Simulation summary

Q: What does r2SCAN give for CoZn₂Si in P6₃/mmc, no. 194?
A: The N(EF) is 0.23 per eV per atom.

Task: estimate the r2SCAN result for PdPt₅ in P4/mmm, no. 123.
Answer: N(EF) 1.69 per eV per atom

Task: estimate the r2SCAN result for Zr₃Te in P2₁/m, no. 11.
Answer: N(EF) 0.78 per eV per atom

Q: What does r2SCAN give for Sc₃Pt in Cmcm, no. 63?
A: The N(EF) is 0.90 per eV per atom.